First-principles data

Compound	Functional	Remark	Result
pseudomorphic Ru on TiN(111), with a full layer of O in the places of the next N	PBEsol	the same calculation in r2SCAN+rVV10 missed its lab check on wetting; an idealized termination	energy change per atom on transferring metal from its unstrained bulk to monolayer 1 (negative when it wets) 3.02 eV; energy per atom to add ML 2, referenced to strain-free bulk metal -0.20 eV; energy per atom to add ML 3, referenced to strain-free bulk metal 0.36 eV; Δγ for the first monolayer, bulk-metal reference 6.26 J m-2; Eb per atom at 1 ML vs. free atoms (positive = bound) 4.75 eV
pseudomorphic Au/Ag(111)	PBEsol	the same calculation in r2SCAN+rVV10 missed its lab check on wetting	energy change per atom on transferring metal from its unstrained bulk to monolayer 1 (negative when it wets) -0.15 eV; energy per atom to add ML 2, referenced to strain-free bulk metal 0.04 eV; energy per atom to add ML 3, referenced to strain-free bulk metal 0.03 eV; Δγ for the first monolayer, bulk-metal reference -0.34 J m-2; Eb per atom at 1 ML vs. free atoms (positive = bound) 3.88 eV; energy per atom for the first ML to go subsurface, under the outermost substrate layer 0.05 eV
pseudomorphic Cu/Ir(111)	PBEsol	the same calculation in r2SCAN+rVV10 missed its lab check on wetting	energy change per atom on transferring metal from its unstrained bulk to monolayer 1 (negative when it wets) -0.17 eV; energy per atom to add ML 2, referenced to strain-free bulk metal 0.01 eV; energy per atom to add ML 3, referenced to strain-free bulk metal 0.07 eV; Δγ for the first monolayer, bulk-metal reference -0.44 J m-2; Eb per atom at 1 ML vs. free atoms (positive = bound) 4.25 eV; energy per atom for the first ML to go subsurface, under the outermost substrate layer 0.37 eV
pseudomorphic Pd/Fe(100)	PBEsol	the same calculation in r2SCAN+rVV10 missed its lab check on wetting	energy change per atom on transferring metal from its unstrained bulk to monolayer 1 (negative when it wets) -0.66 eV; energy per atom to add ML 2, referenced to strain-free bulk metal 0.05 eV; energy per atom to add ML 3, referenced to strain-free bulk metal 0.03 eV; Δγ for the first monolayer, bulk-metal reference -1.35 J m-2; Eb per atom at 1 ML vs. free atoms (positive = bound) 5.10 eV; energy per atom for the first ML to go subsurface, under the outermost substrate layer 0.78 eV
pseudomorphic Mg/Hf(0001)	rev-vdW-DF2	the same calculation in r2SCAN+rVV10 missed its lab check on wetting	energy change per atom on transferring metal from its unstrained bulk to monolayer 1 (negative when it wets) -0.45 eV; energy per atom to add ML 2, referenced to strain-free bulk metal -0.10 eV; energy per atom to add ML 3, referenced to strain-free bulk metal -0.05 eV; Δγ for the first monolayer, bulk-metal reference -0.82 J m-2; Eb per atom at 1 ML vs. free atoms (positive = bound) 1.82 eV; energy per atom for the first ML to go subsurface, under the outermost substrate layer 0.92 eV
pseudomorphic Ru on Ni(100)	PBEsol	the same calculation in r2SCAN+rVV10 missed its lab check on wetting	energy change per atom on transferring metal from its unstrained bulk to monolayer 1 (negative when it wets) 0.58 eV; Δγ for the first monolayer, bulk-metal reference 1.54 J m-2; Eb per atom at 1 ML vs. free atoms (positive = bound) 7.19 eV
pseudomorphic Ti/Au(111)	r2SCAN+rVV10	this method missed its lab check on wetting	energy change per atom on transferring metal from its unstrained bulk to monolayer 1 (negative when it wets) 0.26 eV; energy per atom to add ML 2, referenced to strain-free bulk metal -0.29 eV; energy per atom to add ML 3, referenced to strain-free bulk metal 0.13 eV; Δγ for the first monolayer, bulk-metal reference 0.58 J m-2; Eb per atom at 1 ML vs. free atoms (positive = bound) 4.61 eV; energy per atom for the first ML to go subsurface, under the outermost substrate layer -0.90 eV
pseudomorphic Ru on monolayer MoS2	rev-vdW-DF2	the same calculation in r2SCAN+rVV10 missed its lab check on wetting	energy change per atom on transferring metal from its unstrained bulk to monolayer 1 (negative when it wets) 2.53 eV; energy per atom to add ML 2, referenced to strain-free bulk metal 0.99 eV; energy per atom to add ML 3, referenced to strain-free bulk metal 0.84 eV; Δγ for the first monolayer, bulk-metal reference 4.66 J m-2; Eb per atom at 1 ML vs. free atoms (positive = bound) 4.63 eV
pseudomorphic Pd/V(110)	PBEsol	the same calculation in r2SCAN+rVV10 missed its lab check on wetting	energy change per atom on transferring metal from its unstrained bulk to monolayer 1 (negative when it wets) -0.86 eV; energy per atom to add ML 2, referenced to strain-free bulk metal 0.18 eV; energy per atom to add ML 3, referenced to strain-free bulk metal 0.17 eV; Δγ for the first monolayer, bulk-metal reference -2.21 J m-2; Eb per atom at 1 ML vs. free atoms (positive = bound) 5.30 eV; energy per atom for the first ML to go subsurface, under the outermost substrate layer 0.85 eV
pseudomorphic Rh/Al(100)	r2SCAN+rVV10	this method missed its lab check on wetting	energy change per atom on transferring metal from its unstrained bulk to monolayer 1 (negative when it wets) -0.56 eV; energy per atom to add ML 2, referenced to strain-free bulk metal 0.51 eV; energy per atom to add ML 3, referenced to strain-free bulk metal 0.04 eV; Δγ for the first monolayer, bulk-metal reference -1.13 J m-2; Eb per atom at 1 ML vs. free atoms (positive = bound) 6.35 eV; energy per atom for the first ML to go subsurface, under the outermost substrate layer -1.36 eV
pseudomorphic Ta on W(100)	r2SCAN+rVV10	this method missed its lab check on wetting; the slab's magnetism may be an artefact	energy change per atom on transferring metal from its unstrained bulk to monolayer 1 (negative when it wets) -0.78 eV; energy per atom to add ML 2, referenced to strain-free bulk metal -0.20 eV; energy per atom to add ML 3, referenced to strain-free bulk metal -0.15 eV; Δγ for the first monolayer, bulk-metal reference -1.26 J m-2; Eb per atom at 1 ML vs. free atoms (positive = bound) 9.09 eV; energy per atom for the first ML to go subsurface, under the outermost substrate layer 0.59 eV
pseudomorphic Rh/Pt(111)	RPBE	the same calculation in r2SCAN+rVV10 missed its lab check on wetting	energy change per atom on transferring metal from its unstrained bulk to monolayer 1 (negative when it wets) 0.33 eV; energy per atom to add ML 2, referenced to strain-free bulk metal -0.04 eV; energy per atom to add ML 3, referenced to strain-free bulk metal 0.02 eV; Δγ for the first monolayer, bulk-metal reference 0.77 J m-2; Eb per atom at 1 ML vs. free atoms (positive = bound) 4.66 eV; energy per atom for the first ML to go subsurface, under the outermost substrate layer -0.37 eV
pseudomorphic Hf overlayer on TiN(111) with a complete O layer occupying the next N lattice sites	PBEsol	the same calculation in r2SCAN+rVV10 missed its lab check on wetting; an idealized termination	energy change per atom on transferring metal from its unstrained bulk to monolayer 1 (negative when it wets) 0.65 eV; energy per atom to add ML 2, referenced to strain-free bulk metal -0.22 eV; energy per atom to add ML 3, referenced to strain-free bulk metal 0.14 eV; Δγ for the first monolayer, bulk-metal reference 1.35 J m-2; Eb per atom at 1 ML vs. free atoms (positive = bound) 6.41 eV
pseudomorphic Ag on Hf(0001)	rev-vdW-DF2	the same calculation in r2SCAN+rVV10 missed its lab check on wetting	energy change per atom on transferring metal from its unstrained bulk to monolayer 1 (negative when it wets) -0.45 eV; energy per atom to add ML 2, referenced to strain-free bulk metal 0.12 eV; energy per atom to add ML 3, referenced to strain-free bulk metal 0.16 eV; Δγ for the first monolayer, bulk-metal reference -0.82 J m-2; Eb per atom at 1 ML vs. free atoms (positive = bound) 3.22 eV; energy per atom for the first ML to go subsurface, under the outermost substrate layer 0.90 eV
epitaxial Pd film lattice-matched in plane to bare Ti-terminated TiN(111)	rev-vdW-DF2	the same calculation in r2SCAN+rVV10 missed its lab check on wetting; the slab's magnetism may be an artefact	energy change per atom on transferring metal from its unstrained bulk to monolayer 1 (negative when it wets) -1.16 eV; energy per atom to add ML 2, referenced to strain-free bulk metal 0.31 eV; energy per atom to add ML 3, referenced to strain-free bulk metal 0.20 eV; Δγ for the first monolayer, bulk-metal reference -2.41 J m-2; Eb per atom at 1 ML vs. free atoms (positive = bound) 5.18 eV
pseudomorphic Rh on monolayer h-BN	PBEsol	the same calculation in r2SCAN+rVV10 missed its lab check on wetting	energy change per atom on transferring metal from its unstrained bulk to monolayer 1 (negative when it wets) 1.88 eV; energy per atom to add ML 2, referenced to strain-free bulk metal 0.05 eV; energy per atom to add ML 3, referenced to strain-free bulk metal 0.39 eV; Δγ for the first monolayer, bulk-metal reference 5.56 J m-2; Eb per atom at 1 ML vs. free atoms (positive = bound) 4.79 eV
pseudomorphic Ni overlayer on fcc Co(110)	rev-vdW-DF2	the same calculation in r2SCAN+rVV10 missed its lab check on wetting	energy change per atom on transferring metal from its unstrained bulk to monolayer 1 (negative when it wets) -0.13 eV; energy per atom to add ML 2, referenced to strain-free bulk metal 0.01 eV; energy per atom to add ML 3, referenced to strain-free bulk metal 0.00 eV; Δγ for the first monolayer, bulk-metal reference -0.24 J m-2; energy per atom for the first ML to go subsurface, under the outermost substrate layer 0.12 eV
pseudomorphic Hf/Ti(0001)	RPBE	the same calculation in r2SCAN+rVV10 missed its lab check on wetting; the slab's magnetism may be an artefact	energy change per atom on transferring metal from its unstrained bulk to monolayer 1 (negative when it wets) 0.18 eV; energy per atom to add ML 2, referenced to strain-free bulk metal 0.26 eV; energy per atom to add ML 3, referenced to strain-free bulk metal 0.21 eV; Δγ for the first monolayer, bulk-metal reference 0.38 J m-2; Eb per atom at 1 ML vs. free atoms (positive = bound) 5.71 eV; energy per atom for the first ML to go subsurface, under the outermost substrate layer 0.10 eV
epitaxial Mg film lattice-matched in plane to bare Ti-terminated TiN(111)	rev-vdW-DF2	the same calculation in r2SCAN+rVV10 missed its lab check on wetting; the slab's magnetism may be an artefact	energy change per atom on transferring metal from its unstrained bulk to monolayer 1 (negative when it wets) -0.63 eV; energy per atom to add ML 2, referenced to strain-free bulk metal -0.05 eV; energy per atom to add ML 3, referenced to strain-free bulk metal 0.01 eV; Δγ for the first monolayer, bulk-metal reference -1.30 J m-2; Eb per atom at 1 ML vs. free atoms (positive = bound) 2.00 eV
pseudomorphic Al/W(110)	RPBE	the same calculation in r2SCAN+rVV10 missed its lab check on wetting	energy change per atom on transferring metal from its unstrained bulk to monolayer 1 (negative when it wets) -0.80 eV; energy per atom to add ML 2, referenced to strain-free bulk metal -0.17 eV; energy per atom to add ML 3, referenced to strain-free bulk metal 0.06 eV; Δγ for the first monolayer, bulk-metal reference -1.78 J m-2; Eb per atom at 1 ML vs. free atoms (positive = bound) 3.96 eV; energy per atom for the first ML to go subsurface, under the outermost substrate layer 0.97 eV
pseudomorphic Pt/Au(110)	RPBE	the same calculation in r2SCAN+rVV10 missed its lab check on wetting; includes a change of the substrate itself	energy change per atom on transferring metal from its unstrained bulk to monolayer 1 (negative when it wets) 0.65 eV; Δγ for the first monolayer, bulk-metal reference 0.84 J m-2; Eb per atom at 1 ML vs. free atoms (positive = bound) 4.18 eV; energy per atom for the first ML to go subsurface, under the outermost substrate layer -0.33 eV
pseudomorphic Ag/W(110)	PBEsol	the same calculation in r2SCAN+rVV10 missed its lab check on wetting	energy change per atom on transferring metal from its unstrained bulk to monolayer 1 (negative when it wets) -0.38 eV; energy per atom to add ML 2, referenced to strain-free bulk metal -0.03 eV; energy per atom to add ML 3, referenced to strain-free bulk metal 0.03 eV; Δγ for the first monolayer, bulk-metal reference -0.86 J m-2; Eb per atom at 1 ML vs. free atoms (positive = bound) 3.47 eV; energy per atom for the first ML to go subsurface, under the outermost substrate layer 1.81 eV
pseudomorphic Fe/W(100)	r2SCAN+rVV10	this method missed its lab check on wetting; the slab's magnetism may be an artefact	energy change per atom on transferring metal from its unstrained bulk to monolayer 1 (negative when it wets) -0.61 eV; energy per atom to add ML 2, referenced to strain-free bulk metal -0.08 eV; energy per atom to add ML 3, referenced to strain-free bulk metal 0.03 eV; Δγ for the first monolayer, bulk-metal reference -0.98 J m-2; Eb per atom at 1 ML vs. free atoms (positive = bound) 5.49 eV; energy per atom for the first ML to go subsurface, under the outermost substrate layer 1.05 eV
pseudomorphic Zr on Mo(100)	PBEsol	the same calculation in r2SCAN+rVV10 missed its lab check on wetting	energy change per atom on transferring metal from its unstrained bulk to monolayer 1 (negative when it wets) -1.27 eV; energy per atom to add ML 2, referenced to strain-free bulk metal 0.11 eV; energy per atom to add ML 3, referenced to strain-free bulk metal 0.00 eV; Δγ for the first monolayer, bulk-metal reference -2.08 J m-2; Eb per atom at 1 ML vs. free atoms (positive = bound) 8.06 eV; energy per atom for the first ML to go subsurface, under the outermost substrate layer 1.66 eV
pseudomorphic Nb on bare ZrN(100)	r2SCAN+rVV10	this method missed its lab check on wetting	energy change per atom on transferring metal from its unstrained bulk to monolayer 1 (negative when it wets) 1.10 eV; energy per atom to add ML 2, referenced to strain-free bulk metal -0.28 eV; energy per atom to add ML 3, referenced to strain-free bulk metal -0.29 eV; Δγ for the first monolayer, bulk-metal reference 1.69 J m-2; Eb per atom at 1 ML vs. free atoms (positive = bound) 5.66 eV
pseudomorphic Co on TiN(111), with a full layer of O in the places of the next N	PBEsol	the same calculation in r2SCAN+rVV10 missed its lab check on wetting; an idealized termination	energy change per atom on transferring metal from its unstrained bulk to monolayer 1 (negative when it wets) 2.39 eV; energy per atom to add ML 2, referenced to strain-free bulk metal -0.06 eV; energy per atom to add ML 3, referenced to strain-free bulk metal 0.69 eV; Δγ for the first monolayer, bulk-metal reference 4.96 J m-2; Eb per atom at 1 ML vs. free atoms (positive = bound) 3.43 eV
pseudomorphic Fe/Ag(111)	r2SCAN+rVV10	this method missed its lab check on wetting	energy change per atom on transferring metal from its unstrained bulk to monolayer 1 (negative when it wets) 1.26 eV; energy per atom to add ML 2, referenced to strain-free bulk metal -0.01 eV; energy per atom to add ML 3, referenced to strain-free bulk metal 0.33 eV; Δγ for the first monolayer, bulk-metal reference 2.81 J m-2; Eb per atom at 1 ML vs. free atoms (positive = bound) 3.62 eV; energy per atom for the first ML to go subsurface, under the outermost substrate layer -0.34 eV
coherently strained Co film on bare cubic TaN(100)	PBEsol	the same calculation in r2SCAN+rVV10 missed its lab check on wetting; depends on the slab's thickness, as the crystal is unstable; a layer relaxed to another structure in this method; a soft, vacancy-free slab, unlike the real crystal; the slab's layers can slide, which moves energies by 0.2 eV	energy change per atom on transferring metal from its unstrained bulk to monolayer 1 (negative when it wets) 1.00 eV; energy per atom to add ML 2, referenced to strain-free bulk metal 0.00 eV; Δγ for the first monolayer, bulk-metal reference 1.66 J m-2; Eb per atom at 1 ML vs. free atoms (positive = bound) 4.82 eV
pseudomorphic Cu/Pt(100)	RPBE	the same calculation in r2SCAN+rVV10 missed its lab check on wetting	energy change per atom on transferring metal from its unstrained bulk to monolayer 1 (negative when it wets) -0.35 eV; energy per atom to add ML 2, referenced to strain-free bulk metal 0.04 eV; energy per atom to add ML 3, referenced to strain-free bulk metal 0.01 eV; Δγ for the first monolayer, bulk-metal reference -0.70 J m-2; Eb per atom at 1 ML vs. free atoms (positive = bound) 3.39 eV; energy per atom for the first ML to go subsurface, under the outermost substrate layer 0.07 eV
coherent epitaxial V layer on clean MgO(100)	r2SCAN+rVV10	this method missed its lab check on wetting	energy change per atom on transferring metal from its unstrained bulk to monolayer 1 (negative when it wets) 1.69 eV; energy per atom to add ML 2, referenced to strain-free bulk metal 0.08 eV; energy per atom to add ML 3, referenced to strain-free bulk metal -0.04 eV; Δγ for the first monolayer, bulk-metal reference 3.07 J m-2; Eb per atom at 1 ML vs. free atoms (positive = bound) 3.22 eV
pseudomorphic W on bare WC(0001), ending in W	r2SCAN+rVV10	this method missed its lab check on wetting	energy change per atom on transferring metal from its unstrained bulk to monolayer 1 (negative when it wets) 0.62 eV; energy per atom to add ML 2, referenced to strain-free bulk metal 0.18 eV; energy per atom to add ML 3, referenced to strain-free bulk metal 0.36 eV; Δγ for the first monolayer, bulk-metal reference 1.35 J m-2; Eb per atom at 1 ML vs. free atoms (positive = bound) 7.73 eV
pseudomorphic Pd/Cu(110)	rev-vdW-DF2	the same calculation in r2SCAN+rVV10 missed its lab check on wetting	energy change per atom on transferring metal from its unstrained bulk to monolayer 1 (negative when it wets) -0.08 eV; energy per atom to add ML 2, referenced to strain-free bulk metal 0.17 eV; energy per atom to add ML 3, referenced to strain-free bulk metal 0.14 eV; Δγ for the first monolayer, bulk-metal reference -0.14 J m-2; Eb per atom at 1 ML vs. free atoms (positive = bound) 4.10 eV; energy per atom for the first ML to go subsurface, under the outermost substrate layer -0.13 eV